Simulation summary

1. (2×2)-O/Ru(0001) (0.25 ML, hcp hollow), surface Ru atom (bonded to 9 Ru, and to Br and Hf of the adsorbate; 1.2 Å below the adsorbate-free surface's top heavy atom; one of 2 alike) beside intact adsorbed HfBr4, adsorbed at a surface density of 0.99 × 10¹⁴ per cm²: r2SCAN on r2SCAN+rVV10 geometries (remark: partly dissociated, with a bond stretched by over 18%; a bond of the surface opens) ground-state QTAIM charge of Ru -0.03 e, Bader charge on Ru in the core-hole state, including the charge of the hole -0.30 e